Computed values

When a (11-20) slab of ordered Cd<sub>0.5</sub>Hg<sub>0.5</sub>S (P3m1, no. 156) (t<sub>film</sub> = 8.3 Å) is calculated with HSE06, the CBM depth below vacuum is 4.19 eV.

When a (010) slab of AlGa<sub>2</sub>N<sub>3</sub> (Imm2, no. 44) (t<sub>film</sub> = 9.5 Å) is calculated with PBEsol, the CBM depth below vacuum is 3.85 eV.